Relaxed structures from a DFT study of interstitial H at the Te core of the 30° Shockley partial in CdTe (F-43m)

They can include metastable forms and reference structures, such as a clean host or a free molecule. Learned potentials proposed many of the starting structures, and made any amorphous part.

The defect in the dipole's cell (Cd288HTe288, charge +1), relaxed in r2SCAN:
577
Lattice="24.8616 -22.7179 1.0841 23.4425 22.7179 -1.3517 0 0 18.5481" pbc="T T T"
Te 14.401 10.814 -0.654
Cd 33.177 11.845 -0.679
Te 30.517 10.87 -0.56
Te 19.813 7.055 -0.476
Te 27.89 7.077 -0.454
Cd 30.545 8.046 -0.533
Te 22.473 10.84 -0.485
Cd 17.084 11.758 -0.544
Cd 25.149 11.792 -0.492
Te 17.116 14.619 -0.547
Te 25.16 14.631 -0.47
Cd 19.808 15.553 -0.474
Cd 27.836 15.597 -0.52
Cd 27.964 4.248 -0.354
Cd 22.49 7.996 -0.443
Te 19.87 18.405 -0.395
Te 27.872 18.429 -0.439
Cd 22.564 19.372 -0.38
Te 30.877 -0.517 -0.125
Cd 25.528 0.462 -0.133
Cd 33.487 0.508 -0.127
Cd 17.433 0.38 -0.045
Te 20.359 -4.257 0.115
Te 28.422 -4.271 0.071
Cd 31.1 -3.356 0.114
Cd 23.02 -3.317 0.059
Te 36.617 -4.214 0.209
Te 33.914 -8.051 0.253
Cd 36.595 -7.098 0.331
Cd 15.037 -3.262 0.318
Cd 12.415 -7.142 0.567
Te 12.412 -4.348 0.607
Cd 39.327 -3.385 0.607
Te 9.73 -8.059 0.713
Cd 7.107 -3.307 0.822
Te 47.579 -0.501 0.845
Te 7.185 -0.475 0.933
Te 39.592 -0.506 0.902
Cd 44.935 0.47 0.909
Cd 4.563 0.502 1.069
Te 4.88 3.327 1.334
Cd 39.957 4.372 1.319
Cd 7.608 4.237 1.365
Te 39.933 7.174 1.399
Te 7.666 7.087 1.466
Cd 37.234 0.753 1.573
Te 13.122 3.184 1.644
Te 37.256 3.508 1.637
Cd 10.389 7.941 1.611
Cd 34.54 8.111 1.62
Te 34.535 10.92 1.629
Cd 13.064 11.785 1.652
Cd 15.796 4.162 1.82
Te 15.764 7.027 1.754
Te 31.903 7.102 1.783
Cd 18.443 7.976 1.834
Te 18.44 10.831 1.781
Te 26.496 10.852 1.825
Cd 21.123 11.772 1.831
Cd 29.166 11.807 1.763
Te 21.146 14.62 1.845
Te 29.159 14.635 1.791
Te 21.274 3.298 1.948
Cd 31.94 4.283 1.87
Te 23.862 7.072 1.88
Cd 26.531 8.018 1.862
Cd 23.828 15.576 1.852
Te 23.881 18.418 1.932
Cd 26.564 19.391 1.888
Cd 13.417 0.319 1.969
Te 29.314 3.283 1.972
Cd 23.94 4.236 1.978
Te 18.895 -0.494 2.24
Te 26.875 -0.498 2.199
Te 34.87 -0.508 2.203
Cd 21.531 0.474 2.18
Cd 29.524 0.459 2.179
Cd 24.402 -18.445 2.44
Te 24.381 -4.261 2.384
Te 32.494 -4.273 2.447
Cd 19.015 -3.318 2.439
Cd 27.051 -3.332 2.378
Te 21.716 -19.42 2.51
Te 24.474 -15.609 2.526
Cd 27.161 -14.661 2.506
Te 27.178 -11.819 2.527
Te 21.782 -8.029 2.537
Te 29.851 -8.044 2.502
Cd 24.456 -7.095 2.485
Cd 35.183 -3.377 2.491
Cd 19.178 -14.618 2.616
Te 35.251 -11.902 2.648
Cd 21.825 -10.858 2.564
Cd 29.865 -10.893 2.552
Cd 32.538 -7.135 2.56
Te 16.376 -4.298 2.596
Te 19.146 -11.799 2.656
Te 37.941 -8.06 2.663
Cd 16.424 -7.112 2.654
Cd 13.781 -10.9 2.821
Te 13.769 -8.091 2.862
Cd 40.638 -7.158 2.853
Te 40.693 -4.291 2.924
Cd 11.061 -3.353 2.886
Cd 8.388 -7.124 3.038
Cd 43.407 -3.368 3.01
Te 8.392 -4.308 3.122
Te 43.592 -0.519 3.22
Cd 8.583 0.471 3.204
Cd 40.982 0.512 3.228
Te 11.132 -0.61 3.323
Te 3.247 -0.484 3.381
Cd 0.602 0.481 3.442
Te 41.188 3.315 3.622
Te 8.96 3.281 3.687
Cd 38.595 8.108 3.733
Cd 11.72 4.077 3.916
Te 11.721 6.968 3.949
Te 35.908 7.206 3.931
Cd 35.861 4.411 3.969
Te 14.403 10.828 3.984
Cd 33.177 11.841 3.956
Cd 14.393 7.958 4.055
Cd 30.545 8.044 4.104
Te 30.516 10.869 4.077
Cd 17.088 11.765 4.092
Cd 25.156 11.798 4.146
Te 17.119 14.625 4.09
Cd 27.841 15.603 4.114
Te 17.226 3.271 4.176
Te 33.291 3.314 4.197
Te 19.826 7.068 4.162
Te 27.889 7.077 4.182
Cd 22.503 8.005 4.195
Te 22.48 10.848 4.152
Te 25.165 14.637 4.166
Cd 19.811 15.557 4.164
Te 19.873 18.408 4.243
Te 27.883 18.438 4.196
Te 25.309 3.291 4.307
Cd 19.894 4.221 4.254
Cd 27.962 4.247 4.282
Cd 22.568 19.372 4.259
Te 14.892 -0.521 4.476
Te 22.873 -0.485 4.514
Te 30.877 -0.514 4.513
Cd 17.518 0.44 4.532
Cd 25.526 0.463 4.507
Cd 33.487 0.51 4.51
Cd 28.411 -18.446 4.736
Te 28.422 -4.269 4.708
Cd 31.1 -3.354 4.75
Cd 23.028 -3.316 4.698
Te 25.715 -19.406 4.754
Cd 20.431 -18.434 4.836
Te 28.492 -15.604 4.823
Cd 23.155 -14.65 4.85
Cd 25.835 -10.877 4.845
Te 25.808 -8.037 4.807
Cd 28.487 -7.112 4.812
Te 20.367 -4.261 4.765
Te 36.617 -4.216 4.844
Te 20.473 -15.606 4.927
Cd 31.191 -14.683 4.863
Te 23.155 -11.816 4.88
Te 31.216 -11.83 4.872
Te 33.915 -8.058 4.885
Cd 20.436 -7.088 4.86
Cd 15.02 -3.309 4.897
Cd 17.805 -10.863 4.985
Cd 33.915 -10.926 4.952
Te 17.77 -8.043 4.975
Cd 36.595 -7.101 4.964
Te 15.127 -11.798 5.143
Cd 12.428 -7.173 5.191
Te 12.404 -4.37 5.197
Cd 39.326 -3.386 5.243
Te 9.732 -8.062 5.346
Cd 7.115 -3.289 5.446
Te 39.59 -0.507 5.539
Te 47.583 -0.501 5.492
Cd 44.938 0.469 5.549
H 10.97 -0.642 5.646
Te 7.225 -0.452 5.567
Cd 4.584 0.498 5.697
Te 4.89 3.326 5.967
Cd 7.614 4.239 5.993
Cd 39.958 4.373 5.957
Te 39.935 7.175 6.038
Te 7.667 7.088 6.101
Cd 37.234 0.755 6.211
Cd 10.382 7.96 6.246
Te 13.159 3.238 6.315
Te 37.257 3.51 6.275
Cd 34.542 8.121 6.259
Te 34.536 10.932 6.269
Cd 13.065 11.795 6.289
Te 15.778 7.061 6.395
Te 31.905 7.109 6.421
Te 18.448 10.846 6.418
Cd 29.171 11.81 6.401
Te 29.16 14.64 6.428
Cd 15.844 4.209 6.465
Cd 31.94 4.289 6.508
Te 23.868 7.076 6.519
Cd 18.463 7.995 6.472
Cd 26.537 8.022 6.5
Te 26.502 10.856 6.463
Cd 21.133 11.782 6.469
Te 21.154 14.629 6.482
Cd 23.837 15.581 6.49
Cd 26.576 19.396 6.526
Te 21.284 3.301 6.592
Te 29.314 3.287 6.609
Cd 23.951 4.239 6.617
Te 23.893 18.424 6.57
Te 26.875 -0.495 6.838
Te 34.871 -0.507 6.841
Cd 13.695 0.478 6.798
Cd 21.525 0.474 6.818
Cd 29.524 0.462 6.817
Te 18.875 -0.48 6.869
Te 24.384 -4.259 7.024
Cd 27.055 -3.329 7.018
Te 21.717 -19.421 7.146
Cd 24.402 -18.445 7.077
Cd 27.159 -14.659 7.141
Te 29.852 -8.041 7.136
Cd 24.46 -7.094 7.124
Te 32.495 -4.271 7.082
Cd 35.184 -3.376 7.127
Cd 19.015 -3.307 7.075
Te 24.473 -15.609 7.162
Te 27.178 -11.818 7.163
Cd 21.828 -10.859 7.203
Cd 29.864 -10.889 7.182
Te 21.786 -8.03 7.178
Cd 32.539 -7.132 7.189
Te 16.362 -4.275 7.212
Cd 19.18 -14.617 7.255
Te 35.25 -11.888 7.283
Te 19.15 -11.799 7.297
Te 37.942 -8.052 7.3
Cd 16.418 -7.098 7.29
Te 11.097 -0.641 7.396
Cd 13.776 -10.862 7.473
Te 13.753 -8.046 7.529
Cd 40.64 -7.154 7.49
Cd 11.092 -3.489 7.533
Te 40.694 -4.287 7.561
Cd 43.408 -3.366 7.647
Cd 8.387 -7.129 7.67
Te 8.39 -4.304 7.752
Te 43.592 -0.518 7.857
Cd 8.524 0.536 7.899
Cd 40.981 0.512 7.863
Te 3.276 -0.479 8.02
Cd 0.624 0.48 8.081
Te 8.988 3.312 8.326
Te 41.19 3.314 8.258
Cd 38.595 8.115 8.368
Cd 11.754 4.125 8.601
Cd 35.86 4.416 8.606
Te 11.72 7.002 8.585
Te 35.909 7.211 8.568
Te 14.407 10.843 8.622
Cd 33.185 11.863 8.596
Cd 14.399 7.977 8.701
Cd 30.55 8.056 8.743
Te 30.525 10.883 8.716
Cd 17.094 11.774 8.732
Te 17.122 14.633 8.728
Te 17.238 3.298 8.826
Te 33.291 3.316 8.833
Te 19.835 7.079 8.801
Te 27.894 7.084 8.821
Cd 22.514 8.013 8.835
Te 22.487 10.855 8.789
Cd 25.164 11.804 8.785
Te 25.174 14.644 8.805
Cd 19.815 15.562 8.801
Cd 27.85 15.608 8.758
Te 27.895 18.445 8.836
Te 25.313 3.295 8.948
Cd 19.915 4.236 8.899
Cd 27.966 4.253 8.92
Te 19.877 18.412 8.88
Cd 22.572 19.375 8.895
Te 30.878 -0.514 9.149
Cd 25.522 0.466 9.143
Cd 33.487 0.512 9.147
Te 14.925 -0.519 9.17
Te 22.866 -0.48 9.152
Cd 17.561 0.485 9.188
Te 28.425 -4.269 9.346
Cd 23.026 -3.312 9.335
Te 25.719 -19.405 9.388
Cd 28.414 -18.446 9.368
Te 25.812 -8.037 9.445
Te 20.362 -4.253 9.398
Cd 31.104 -3.354 9.388
Cd 20.433 -18.435 9.474
Te 28.491 -15.604 9.457
Cd 23.158 -14.651 9.488
Cd 31.184 -14.669 9.491
Te 23.159 -11.817 9.517
Te 31.215 -11.82 9.505
Cd 25.84 -10.877 9.483
Te 33.914 -8.042 9.52
Cd 20.436 -7.084 9.495
Cd 28.492 -7.113 9.45
Te 36.618 -4.212 9.481
Cd 15.024 -3.345 9.534
Te 20.477 -15.607 9.564
Cd 17.807 -10.852 9.62
Cd 33.91 -10.906 9.582
Te 17.767 -8.03 9.608
Cd 36.597 -7.096 9.603
Te 15.129 -11.79 9.777
Cd 12.407 -7.078 9.853
Te 12.367 -4.253 9.923
Cd 39.327 -3.384 9.881
Te 9.735 -8.035 9.986
Cd 7.133 -3.309 10.102
Te 47.589 -0.499 10.122
Te 7.286 -0.465 10.236
Te 39.59 -0.505 10.175
Cd 44.942 0.471 10.184
Cd 4.629 0.494 10.334
Te 4.892 3.325 10.597
Cd 7.6 4.263 10.626
Cd 39.958 4.373 10.592
Te 7.66 7.11 10.727
Te 39.937 7.175 10.67
Cd 37.233 0.757 10.846
Te 37.257 3.511 10.91
Cd 10.366 8.004 10.87
Cd 34.544 8.128 10.895
Te 34.538 10.939 10.906
Cd 13.07 11.801 10.933
Te 13.152 3.249 10.965
Te 15.779 7.068 11.035
Cd 29.177 11.826 11.039
Cd 15.829 4.216 11.114
Cd 31.941 4.292 11.144
Te 31.907 7.113 11.058
Cd 18.464 7.998 11.112
Cd 26.539 8.028 11.138
Te 18.45 10.85 11.056
Te 26.509 10.863 11.102
Cd 21.134 11.784 11.106
Te 21.156 14.632 11.12
Te 29.178 14.657 11.069
Cd 23.839 15.584 11.127
Te 21.285 3.303 11.237
Te 29.316 3.288 11.246
Te 23.87 7.079 11.16
Te 23.895 18.426 11.206
Cd 26.578 19.402 11.166
Cd 23.953 4.242 11.258
Cd 13.596 0.445 11.437
Te 18.865 -0.474 11.525
Te 26.874 -0.495 11.471
Te 34.871 -0.506 11.477
Cd 21.518 0.474 11.46
Cd 29.524 0.463 11.453
Cd 24.407 -18.446 11.714
Te 24.383 -4.258 11.659
Te 32.496 -4.272 11.721
Cd 19.01 -3.305 11.711
Cd 27.055 -3.329 11.653
Te 21.721 -19.42 11.783
Te 24.477 -15.61 11.8
Cd 27.163 -14.66 11.78
Te 27.182 -11.818 11.801
Cd 21.83 -10.857 11.839
Cd 29.869 -10.891 11.824
Te 21.787 -8.028 11.811
Te 29.854 -8.042 11.775
Cd 24.461 -7.093 11.76
Cd 32.541 -7.133 11.832
Cd 35.185 -3.375 11.765
Cd 19.181 -14.616 11.89
Te 35.246 -11.853 11.915
Te 19.152 -11.797 11.929
Te 37.944 -8.046 11.938
Cd 16.422 -7.085 11.93
Te 16.357 -4.264 11.862
Cd 13.774 -10.847 12.099
Cd 40.642 -7.15 12.129
Te 13.753 -8.03 12.15
Te 40.695 -4.284 12.198
Cd 8.407 -7.096 12.32
Cd 43.41 -3.365 12.284
Cd 11.087 -3.277 12.307
Te 8.426 -4.271 12.408
Te 43.592 -0.516 12.49
Cd 40.981 0.512 12.499
Te 3.286 -0.474 12.645
Te 11.167 -0.473 12.59
Cd 8.565 0.569 12.571
Cd 0.633 0.48 12.709
Te 41.191 3.314 12.893
Te 8.955 3.363 12.957
Cd 38.595 8.113 12.998
Cd 11.712 4.215 13.216
Cd 35.861 4.414 13.242
Te 11.705 7.069 13.206
Te 35.909 7.209 13.202
Cd 33.182 11.861 13.235
Te 14.409 10.841 13.263
Te 19.826 7.078 13.443
Cd 14.405 7.974 13.35
Cd 30.549 8.055 13.379
Te 22.482 10.853 13.427
Te 30.523 10.88 13.353
Cd 17.095 11.772 13.372
Cd 25.159 11.802 13.422
Te 17.122 14.631 13.366
Te 25.17 14.641 13.442
Cd 19.815 15.56 13.439
Cd 27.846 15.606 13.396
Te 17.232 3.296 13.46
Te 33.291 3.316 13.469
Cd 19.906 4.237 13.543
Te 27.894 7.083 13.458
Cd 22.506 8.011 13.474
Te 19.875 18.411 13.516
Te 27.886 18.441 13.474
Cd 22.569 19.375 13.53
Te 25.313 3.294 13.587
Cd 27.966 4.252 13.558
Te 14.919 -0.486 13.831
Te 22.869 -0.482 13.787
Te 30.878 -0.515 13.785
Cd 25.523 0.465 13.778
Cd 33.487 0.512 13.783
Cd 17.553 0.491 13.866
Te 25.722 -19.405 14.025
Cd 28.419 -18.449 14.008
Te 20.361 -4.255 14.03
Te 28.424 -4.27 13.982
Cd 31.102 -3.355 14.025
Cd 23.024 -3.313 13.97
Cd 20.434 -18.434 14.109
Te 28.496 -15.606 14.094
Cd 23.159 -14.651 14.124
Cd 31.192 -14.676 14.14
Te 31.217 -11.825 14.147
Cd 25.84 -10.877 14.119
Te 25.811 -8.038 14.081
Cd 20.435 -7.083 14.129
Cd 28.491 -7.114 14.088
Te 36.618 -4.212 14.119
Te 20.477 -15.606 14.199
Te 23.159 -11.817 14.153
Cd 33.912 -10.914 14.237
Te 17.769 -8.035 14.239
Te 33.915 -8.047 14.163
Cd 36.596 -7.096 14.242
Cd 15.021 -3.287 14.194
Cd 17.807 -10.856 14.253
Te 15.129 -11.793 14.399
Cd 12.416 -7.104 14.495
Cd 39.327 -3.384 14.518
Te 9.737 -8.04 14.628
Te 12.395 -4.292 14.58
Cd 7.121 -3.297 14.742
Te 47.586 -0.498 14.749
Te 39.591 -0.505 14.812
Cd 44.941 0.471 14.817
Te 7.239 -0.462 14.86
Cd 4.6 0.501 14.988
Cd 12.476 0.304 15.122
Te 4.884 3.329 15.242
Cd 39.958 4.371 15.227
Cd 7.604 4.252 15.296
Te 39.936 7.172 15.302
Te 7.664 7.102 15.38
Cd 37.233 0.754 15.481
Te 13.036 3.163 15.5
Te 37.257 3.509 15.546
Cd 10.378 7.972 15.549
Cd 34.542 8.119 15.531
Te 34.537 10.929 15.541
Cd 13.065 11.796 15.571
Cd 15.745 4.086 15.748
Te 15.742 6.976 15.669
Te 31.905 7.107 15.694
Te 18.433 10.814 15.693
Te 26.503 10.858 15.738
Cd 21.114 11.764 15.743
Cd 29.172 11.819 15.677
Te 29.171 14.648 15.705
Cd 31.94 4.287 15.781
Te 23.867 7.075 15.796
Cd 18.415 7.954 15.751
Cd 26.535 8.023 15.775
Te 21.145 14.614 15.757
Cd 23.827 15.574 15.764
Te 23.881 18.417 15.842
Cd 26.564 19.393 15.802
Te 21.282 3.298 15.873
Te 29.316 3.285 15.883
Cd 23.947 4.239 15.895
Te 26.876 -0.497 16.106
Te 34.87 -0.507 16.113
Cd 21.52 0.469 16.097
Cd 29.524 0.46 16.089
Te 18.878 -0.478 16.178
Cd 24.406 -18.445 16.35
Te 24.381 -4.26 16.295
Cd 18.995 -3.309 16.34
Cd 27.052 -3.331 16.29
Te 21.72 -19.419 16.42
Te 24.477 -15.609 16.436
Cd 27.165 -14.662 16.416
Te 27.18 -11.82 16.438
Te 21.784 -8.028 16.446
Te 29.853 -8.044 16.413
Cd 24.458 -7.094 16.396
Te 32.495 -4.273 16.358
Cd 35.184 -3.376 16.402
Cd 19.181 -14.618 16.526
Cd 21.827 -10.857 16.474
Cd 29.868 -10.893 16.463
Cd 32.539 -7.134 16.472
Te 16.355 -4.272 16.505
Te 35.248 -11.876 16.566
Te 19.15 -11.799 16.564
Te 37.942 -8.051 16.576
Cd 16.423 -7.082 16.56
Cd 13.779 -10.874 16.732
Te 13.766 -8.064 16.781
Cd 40.64 -7.154 16.766
Te 40.694 -4.287 16.835
Cd 43.408 -3.366 16.921
Cd 11.073 -3.244 16.901
Cd 8.398 -7.097 16.958
Te 8.417 -4.28 17.04
Te 43.593 -0.516 17.126
Cd 40.982 0.513 17.137
Cd 8.631 0.414 17.182
Te 3.251 -0.482 17.283
Cd 0.606 0.482 17.347
Te 11.217 -0.518 17.43
Te 41.189 3.316 17.531
Te 8.93 3.264 17.603
Cd 38.598 8.099 17.635
Cd 11.687 4.045 17.827
Te 35.908 7.203 17.839
Cd 35.86 4.409 17.878
Te 11.712 6.95 17.854
Cd 14.383 7.942 17.967
Te 17.201 3.231 18.089
Te 33.29 3.312 18.106
Te 25.312 3.29 18.222
Cd 19.858 4.206 18.164
Te 14.845 -0.555 18.306
Te 22.877 -0.486 18.423
Cd 28.412 -18.447 18.649
Te 25.715 -19.405 18.665
Cd 20.432 -18.434 18.746
Te 28.493 -15.604 18.734
Te 25.808 -8.039 18.718
Cd 28.488 -7.115 18.725
Te 20.474 -15.606 18.837
Cd 23.157 -14.651 18.76
Cd 31.19 -14.677 18.781
Te 23.156 -11.817 18.79
Te 31.215 -11.826 18.787
Cd 25.837 -10.878 18.756
Cd 20.433 -7.083 18.766
Cd 17.806 -10.859 18.89
Cd 33.913 -10.918 18.876
Te 17.769 -8.04 18.873
Te 15.133 -11.809 19.036
